{"formula": "trigonal YGe2SbTe5", "sg": "No. 156", "xc": "rev-vdW-DF2", "calculated minimum direct energy gap [eV]": 0.550}
{"formula": "orthorhombic WNbCsO6", "sg": "No. 74", "case": "+1.5% biaxial strain in the (100) plane", "xc": "PBEsol", "calculated minimum direct energy gap [eV]": 2.945}
{"formula": "trigonal ordered SnS1.5Se0.5", "sg": "No. 156", "xc": "HSE06@PBE", "calculated minimum direct energy gap [eV]": 1.644}
{"formula": "tetragonal GeSc2Se2Te2", "sg": "No. 119", "xc": "HSEsol", "calculated minimum direct energy gap [eV]": 0.941}
{"formula": "monoclinic AlSc5N6", "sg": "No. 12", "xc": "HSE06", "calculated minimum direct energy gap [eV]": 1.502}
{"formula": "rhombohedral TiSnPb2O6", "sg": "No. 160", "case": "+2% biaxial strain in the (0001) plane", "xc": "PBEsol", "calculated minimum direct energy gap [eV]": 2.391}
{"formula": "trigonal AlSrSiH", "sg": "No. 156", "xc": "GW (G₀W₀@PBE)", "calculated minimum direct energy gap [eV]": 1.693}
{"formula": "monoclinic ordered TiCl1.5I1.5", "sg": "No. 6", "case": "+0.75% uniaxial strain along [010]", "xc": "vdW-DF-cx", "remark": "doubtful: the gap is so narrow that the bands may be crossed or inverted", "calculated minimum direct energy gap [eV]": 0.085}
{"formula": "WMoS3Se", "sg": "P3m1", "xc": "HSE06", "calculated minimum direct energy gap [eV]": 1.514}
{"formula": "monoclinic HfGe2N4", "sg": "No. 6", "xc": "rev-vdW-DF2", "calculated minimum direct energy gap [eV]": 1.337}
{"formula": "ScCu2GaO4", "sg": "P-3m1", "case": "-1.5% biaxial strain in the (0001) plane", "xc": "HSE06", "calculated minimum direct energy gap [eV]": 3.552}
{"formula": "NaCl-type barium monosulfide", "xc": "PBE", "calculated minimum direct energy gap [eV]": 2.319, "expt.": "smallest direct gap = 3.94 eV (NaCl type, single crystal, 2 K, direct gap at X point)"}